When hexagonal platinum monogermanide (space group P6₃/mmc, hexagonal) (at the lattice parameters of PtSn) is calculated with DFT-PBEsol, the basal-plane ρλ is 8.696 10⁻¹⁶ Ω m² and the ρ0λ along c is 11.56 10⁻¹⁶ Ω m². We ran DFT-r2SCAN on tetragonal C₂SiW (space group P-4m2, tetragonal) and found that its basal-plane ρλ is 7.161 10⁻¹⁶ Ω m² and its ρ0λ along c is 8.667 10⁻¹⁶ Ω m². When δ′-niobium(III) nitride (at a pressure of 8 GPa) is calculated with DFT-r2SCAN, the basal-plane ρλ is 27.76 10⁻¹⁶ Ω m² and the ρ0λ along c is 19.51 10⁻¹⁶ Ω m². When TaZrC2 (space group P-6m2) is calculated with DFT-r2SCAN, the basal-plane ρλ is 11.88 10⁻¹⁶ Ω m² and the ρ0λ along c is 10.18 10⁻¹⁶ Ω m². We ran DFT (LDA) on HfIr3 (space group Pm-3m) (+2.4% biaxial strain in the (001) plane) and found that its basal-plane ρλ is 8.107 10⁻¹⁶ Ω m², its ρ0λ along c is 7.203 10⁻¹⁶ Ω m², its strain-induced change in total energy is 22.73 meV/atom and its ⟨σ∥⟩ (tension positive) is 10.26 GPa. When fcc lanthanum metal (space group Fm-3m, cubic) ((001) plane strained biaxially by +1%) is calculated with DFT-r2SCAN, the basal-plane ρλ is 8.052 10⁻¹⁶ Ω m², the ρ0λ along c is 8.179 10⁻¹⁶ Ω m² and the ⟨σ∥⟩ (tension positive) is 0.291 GPa. When trigonal CNNbTi (space group P3m1, trigonal) is calculated with DFT-r2SCAN, the basal-plane ρλ is 11.02 10⁻¹⁶ Ω m² and the ρ0λ along c is 17.67 10⁻¹⁶ Ω m². We ran DFT-PBE on hexagonal magnesium diboride and found that its basal-plane ρλ is 8.500 10⁻¹⁶ Ω m² and its ρ0λ along c is 10.74 10⁻¹⁶ Ω m². We ran DFT (LDA) on fluorite-type LuH2 (space group Fm-3m) (+2.25% biaxial strain in the (001) plane) and found that its basal-plane ρλ is 13.46 10⁻¹⁶ Ω m², its ρ0λ along c is 14.29 10⁻¹⁶ Ω m², its strain-induced change in total energy is 4.794 meV/atom and its ⟨σ∥⟩ (tension positive) is 3.602 GPa. When RuIrGeSi (space group P4mm) is calculated with DFT-r2SCAN, the basal-plane ρλ is 10.61 10⁻¹⁶ Ω m² and the ρ0λ along c is 9.838 10⁻¹⁶ Ω m². When hexagonal GeSc₂ (space group P6₃/mmc, hexagonal) is calculated with DFT-PBEsol, the basal-plane ρλ is 18.97 10⁻¹⁶ Ω m², the ρ0λ along c is 5.579 10⁻¹⁶ Ω m², the ν (Hill average) is 0.302, the longitudinal sound velocity vl (polycrystalline) is 5.439 km/s, the isotropic aggregate VS is 2.899 km/s and the elastic Debye temperature θD is 361.6 K. We ran DFT-PBEsol on YSi2 (space group P6/mmm) and found that its basal-plane ρλ is 6.798 10⁻¹⁶ Ω m² and its ρ0λ along c is 11.12 10⁻¹⁶ Ω m². We ran DFT-PBEsol on B2 YZn (space group Pm-3m) (-2% biaxial strain in the (001) plane) and found that its basal-plane ρλ is 12.85 10⁻¹⁶ Ω m², its ρ0λ along c is 8.549 10⁻¹⁶ Ω m², its strain-induced change in total energy is 5.406 meV/atom and its ⟨σ∥⟩ (tension positive) is -1.885 GPa. When PtAu (space group R-3m) is calculated with DFT-PBEsol, the basal-plane ρλ is 7.183 10⁻¹⁶ Ω m² and the ρ0λ along c is 10.82 10⁻¹⁶ Ω m². When NiCoSi2 (space group P4/mmm) is calculated with DFT-r2SCAN, the basal-plane ρλ is 8.629 10⁻¹⁶ Ω m² and the ρ0λ along c is 11.18 10⁻¹⁶ Ω m². When rock-salt columbium carbide ((111) plane strained biaxially by -0.8%) is calculated with DFT-r2SCAN, the basal-plane ρλ is 7.034 10⁻¹⁶ Ω m², the ρ0λ along c is 7.251 10⁻¹⁶ Ω m², the strain-induced change in total energy is 2.797 meV/atom and the ⟨σ∥⟩ (tension positive) is -5.033 GPa. When B1 lutetium monosulfide ((001) plane strained biaxially by +0.75%) is calculated with DFT-PBEsol, the basal-plane ρλ is 9.387 10⁻¹⁶ Ω m², the ρ0λ along c is 9.082 10⁻¹⁶ Ω m², the strain-induced change in total energy is 2.022 meV/atom and the ⟨σ∥⟩ (tension positive) is 2.184 GPa. When AlB2-type tantalum diboride (space group P6/mmm, hexagonal) (at a pressure of 4 GPa) is calculated with DFT-PBEsol, the basal-plane ρλ is 5.707 10⁻¹⁶ Ω m² and the ρ0λ along c is 5.412 10⁻¹⁶ Ω m². When gamma-titanium monoaluminide (space group P4/mmm, tetragonal) is calculated with DFT-PBE, the basal-plane ρλ is 8.250 10⁻¹⁶ Ω m² and the ρ0λ along c is 10.34 10⁻¹⁶ Ω m². We ran DFT-PBEsol on fluorite-type AuIn₂ (+1.6% biaxial strain in (001), no Poisson relaxation) and found that its basal-plane ρλ is 11.52 10⁻¹⁶ Ω m², its ρ0λ along c is 11.80 10⁻¹⁶ Ω m², its strain-induced change in total energy is 4.853 meV/atom and its ⟨σ∥⟩ (tension positive) is 2.140 GPa. When body-centered cubic columbium ((001) plane strained biaxially by +0.75%) is calculated with DFT-PBE, the basal-plane ρλ is 3.878 10⁻¹⁶ Ω m² and the ρ0λ along c is 3.802 10⁻¹⁶ Ω m². We ran DFT-PBEsol on hcp yttrium and found that its basal-plane ρλ is 14.26 10⁻¹⁶ Ω m² and its ρ0λ along c is 6.297 10⁻¹⁶ Ω m². We ran DFT-PBEsol on hexagonal AsBMo₂ (space group P-6m2, hexagonal) (at the lattice parameters of Mo₂AsP) and found that its basal-plane ρλ is 14.48 10⁻¹⁶ Ω m² and its ρ0λ along c is 15.96 10⁻¹⁶ Ω m². We ran DFT-PBEsol on tetragonal CdTi (space group P4/nmm, tetragonal) ((001) plane strained biaxially by +3%) and found that its basal-plane ρλ is 13.84 10⁻¹⁶ Ω m², its ρ0λ along c is 14.20 10⁻¹⁶ Ω m² and its ⟨σ∥⟩ (tension positive) is 3.418 GPa. When tetragonal MoW₂ (space group I4/mmm, tetragonal) (at the lattice parameters of NbW₂) is calculated with DFT-r2SCAN, the basal-plane ρλ is 8.636 10⁻¹⁶ Ω m² and the ρ0λ along c is 8.347 10⁻¹⁶ Ω m². We ran DFT-PBEsol on tetragonal AgSn₃ (space group I4/mmm, tetragonal) and found that its basal-plane ρλ is 9.460 10⁻¹⁶ Ω m² and its ρ0λ along c is 9.359 10⁻¹⁶ Ω m². When tetragonal Al₂Ta (space group I4/mmm, tetragonal) is calculated with DFT-PBEsol, the basal-plane ρλ is 9.299 10⁻¹⁶ Ω m² and the ρ0λ along c is 7.467 10⁻¹⁶ Ω m². We ran DFT-PBEsol on rhombohedral yttrium hypocarbide (space group R-3m, rhombohedral) ((0001) plane strained biaxially by -3%) and found that its basal-plane ρλ is 13.63 10⁻¹⁶ Ω m², its ρ0λ along c is 29.85 10⁻¹⁶ Ω m², its strain-induced change in total energy is 24.50 meV/atom and its ⟨σ∥⟩ (tension positive) is -6.142 GPa. When trigonal MoP₃TaW (space group P3m1, trigonal) is calculated with DFT-PBEsol, the basal-plane ρλ is 13.92 10⁻¹⁶ Ω m², the ρ0λ along c is 10.83 10⁻¹⁶ Ω m², the ν (Hill average) is 0.254, the longitudinal sound velocity vl (polycrystalline) is 6.328 km/s, the isotropic aggregate VS is 3.633 km/s and the elastic Debye temperature θD is 491.7 K. We ran DFT-PBEsol on γ-CuTi (at a pressure of 1.5 GPa) and found that its basal-plane ρλ is 9.371 10⁻¹⁶ Ω m² and its ρ0λ along c is 13.65 10⁻¹⁶ Ω m². We ran DFT-r2SCAN on β-tin elemental silicon (space group I4₁/amd, tetragonal) and found that its basal-plane ρλ is 6.540 10⁻¹⁶ Ω m² and its ρ0λ along c is 6.362 10⁻¹⁶ Ω m². When tetragonal TaW₃ (space group P4/mmm, tetragonal) is calculated with DFT-PBEsol, the basal-plane ρλ is 8.982 10⁻¹⁶ Ω m² and the ρ0λ along c is 8.854 10⁻¹⁶ Ω m².